Simulation summary

rhombohedral LaAlO3 [No. 167], temperature: 600 / r²SCAN / lattice thermal conductivity along [001] at 600 K obtained by solving the BTE with r2SCAN force constants: 6.09 W/(m·K)